| Crystal | Space group | Method | Remark | Lowest zone-center optical phonon frequency (negative if imaginary) [cm^-1] |
|---|---|---|---|---|
| Pb2FeTaO6 | Pmm2 | PET-OMat-S (machine-learned potential) | not the ground state | -31.44 |